First-principles data

* H₂S on an otherwise clean Pd(111) surface, 0.95 intact molecules per nm²: RPA@PBEsol//r²SCAN+rVV10 (remark: this method missed its lab check) electronic adsorption energy ΔE_ads, exothermic negative -0.80 eV
* amorphous InGaZnO4, In atom (bonded to 5 O at 2.05 to 2.30 Å), defect-free, quenched sample 4: r²SCAN with semicore states (remark: such values missed their lab check, which had only other elements; a learned potential made the glass; the sign means little, as η is near 1) C_Q(¹¹⁵In) 269 MHz
* pair of neutral Cs and Ir atoms in vacuum, lowest-lying state found, measured from the free-atom dissociation limit: scalar-relativistic LDA (remark: not checked against measurements; lacks spin-orbit coupling, which matters here) pair interaction energy at an interatomic distance of 2 Å -1.157 eV, pair interaction energy at an interatomic distance of 2.2 Å -2.546 eV, pair interaction energy at an interatomic distance of 2.4 Å -2.988 eV
* SiHF₃* dissociation to SiF₃* and H* on C54-phase TiSi₂(131) with mixed Si/Ti termination (indexed with a < b < c): rev-vdW-DF2 (remark: not checked against measurements) surface reaction energy ΔE, each adsorbate in its own cell -0.20 eV
* N on O's site in a stack of amorphous HfO₂ between Ti₃AlC(001) electrodes, in amorphous HfO₂, 8.8 Å from the outermost electrode layer at interface 1, site with 3 Hf nearest neighbours, areal density 7.2×10¹³ cm⁻²: DFT (r2SCAN) (remark: one site in one model) Bader charge transfer from defect to electrode, in electrons gained by the electrode -0.15, Q_Bader(N) -1.77 e, closest-neighbor bond length of the N atom, to Hf 2.13 Å
* polar orthorhombic (Pca21) HfO2 with Y on 6.25% of the cation sites, Ti on 3.12% of the cation sites and compensating vacancies on 1.56% of the O sites, stress-free, one quasi-random Hf29Y2TiO63 cell: DFT (LDA) (remark: not checked against measurements) mean electronic dielectric constant 5.14
* amorphous In-Ga-Zn oxide (In:Ga:Zn = 2:1:1), O atom (neighbours Ga at 1.86 Å (which has 4 O), Ga at 1.98 Å (5 O), In at 2.19 Å (6 O)), defect-free, quenched sample 6: r²SCAN ΔSCF (remark: not checked against measurements; a learned potential made the glass) XPS chemical shift ΔEb of the O 1s level relative to its mean in the defect-free film 0.12 eV
* diamond cubic Si (space group Fd-3m), interstitial Nb, net spin 2 μB at charge +1 and 1 μB at charge 0: r²SCAN + one-dimensional multiphonon theory with HSE06 coupling (remark: from an extrapolated curve; other routes probably dominate; such values missed their lab check badly, and real capture can be far faster) direct NMP electron capture cross section, 300 K, charge state +1 2.2e-19 cm², direct multiphonon hole capture cross-section at 300 K, charge state 0 3.3e-18 cm²
* 4-atom Ni cluster on the Ti(0001) surface, putative global minimum, unreacted with the surface: RPBE (remark: the same calculation in r2SCAN+rVV10 missed its lab check; the slab's magnetism may be an artefact; a cluster changed between flat and heaped in this method) average adatom–adatom binding energy per atom of the cluster, isolated-adatom reference (positive = attractive) 0.15 eV, reaction energy for cluster(N) → cluster(N−1) + isolated adatom, all adsorbed 0.24 eV, E_form per atom (vs. bulk metal) -0.40 eV, per-atom atomisation energy of the adsorbed cluster into gas-phase atoms, leaving the clean slab 4.53 eV, energy required to break up into separate 2- and 2-atom clusters on the surface 0.34 eV
* Ga dangling bond (backed by three N) with added Cl near the interface of Al2O3 on Al0.25Ga0.75N(0001), Ga-face Al₀.₂₅Ga₀.₇₅N(0001)/Al₂O₃, interface no. 1, 0.8 Å on the Al₀.₂₅Ga₀.₇₅N side: hybrid DFT (HSE06) (remark: one site in one model; a lower structure may be missing; the passivant also bonds to other atoms; this method missed its lab check) E(+2/0) − EV, with EV of Al₀.₂₅Ga₀.₇₅N 0.15 eV
* BHCl⁺ formation from gas-phase BHFCl (e⁻ + BHFCl → BHCl⁺ + F + 2e⁻): ωB97M-V//ωB97X-D3(BJ) (remark: not checked against measurements) thermochemical threshold Eth(0 K) 14.70 eV
* reaction Fe(CO)₂(NO)(g) + e⁻ → Fe(CO)(NO)⁺(g) + CO(g) + 2e⁻: PBE0-D3(BJ)//ωB97X-D3(BJ) (remark: not checked against measurements; a ground state's spin is unsure) thermochemical threshold Eth(0 K) 8.62 eV